| compound | case | theory | remark | thermochemical threshold energy at 0 K [eV] |
|---|---|---|---|---|
| gas-phase dissociative electron attachment e⁻ + TiCp(OMe)3 → TiCp(OMe)2⁻ + OCH3 | - | ωB97M-V//ωB97X-D3(BJ) | not checked against measurements; a ground state's spin is unsure | 3.39 |
| gas-phase dissociative ionization e⁻ + SiMe(NH2) → SiMe + NH2⁺ + 2 e⁻ | - | CCSD(T)//ωB97X-D3(BJ) | not checked against measurements | 15.63 |
| gas-phase reaction e + MoH2Cl → MoHCl + H⁺ + 2e | - | r2SCAN-D4//ωB97X-D3(BJ) | not checked against measurements | 16.08 |
| the gas-phase dissociative electron attachment e⁻ + RhCp(cod) → Rh(cod) + Cp⁻ | cod: 1,5-cyclooctadiene | ωB97M-V//ωB97X-D3(BJ) | not checked against measurements | 2.15 |